r2SCAN on r2SCAN+rVV10 geometries gives intact adsorbed (3-aminopropyl)triethoxysilane on (0001) surface of ruthenium with every fcc hollow occupied by one hydrogen atom (coverage 0.63 per nm²) (remark: at best metastable, as a reacted form is lower) a work function after adsorption of 4.14 eV.
r2SCAN on r2SCAN+rVV10 geometries predicts that reacted SF6 (split into F4S (with no bond to the surface) and 2 × F (on Ti)) on NH-terminated TiN(111) (1 ML of NH on the sites of the next N layer) (coverage 1.08 per nm²) (remark: an idealized termination; other products may be lower) has a work function after adsorption of 4.29 eV.